tetragonal GaIn3Te4 (space group #97), biaxially strained by +2.25% in the (001) plane, cell otherwise fixed
functional: vdW-DF
calculated electronic band gap: 0.63 eV

hexagonal NbS4W (space group #187)
functional: DFT (r2SCAN)
calculated electronic band gap: 0.00 eV

cubic CaHfO3, under 6 GPa
functional: GW (G₀W₀@LDA)
calculated electronic band gap: 5.48 eV

BiCl3, nanosheet
functional: PW91
calculated electronic band gap: 3.44 eV

PbCdS2 (space group P-6m2)
functional: hybrid DFT (HSE06)
calculated electronic band gap: 0.00 eV

AsGa, +2% [111] uniaxial strain, lateral dimensions fixed
functional: HSE06@PBE
calculated electronic band gap: 1.03 eV
experimental value: unstrained AsGa (F-43m): band gap 1.35 eV (direct)

cubic CaO3Ti (space group #221), relaxed from Cmmm
functional: r2SCANh
calculated electronic band gap: 3.15 eV
experimental value: CaO3Ti (Pnma): band gap 3.5 eV (approximate value)

GaS, nanosheet, +1.5% in-plane biaxial strain
functional: HSE06@PBE
calculated electronic band gap: 3.13 eV

tetragonal AlCaLaO4 (space group #107), +2% biaxial strain parallel to (110)
functional: DFT (PBEsol)
calculated electronic band gap: 2.86 eV

Hf2Ti3N5 (space group R-3m), -1.5% uniaxial strain along [0001]
functional: DFT (r2SCAN)
calculated electronic band gap: 0.00 eV

Bi6TeSe5 (space group P3m1), -0.5% biaxial strain in the (0001) plane
functional: DFT-LDA
calculated electronic band gap: 0.00 eV

tetragonal Al8Cu4Lu (space group #139), +1% biaxial strain parallel to (001)
functional: DFT (PBE)
calculated electronic band gap: 0.00 eV

tetragonal As4BGaIn2 (space group #82), -1% biaxial strain parallel to (100)
functional: PBE+D3(BJ)
calculated electronic band gap: 0.49 eV

pseudobrookite Fe2O5Ti
functional: DFT (PBEsol)
remark: doubtful
calculated electronic band gap: 0.25 eV
experimental value: band gap 2.1 eV

YTaO4 (space group I-4m2)
functional: HSE06@PBE
calculated electronic band gap: 4.39 eV
experimental value: YTaO4 (phase not stated): optical gap 5.0 eV (luminescence excitation spectrum)

monoclinic Br3Cl3Cs2Ge2 (space group #8)
functional: r2SCAN+D3(BJ)
calculated electronic band gap: 0.97 eV